| crystal | symmetry | functional | remark | formation energy per atom [eV per atom] |
|---|---|---|---|---|
| MoReSSe3 | P3m1 | PBE | doubtful: it includes the strain energy of another functional's geometry | -0.40 |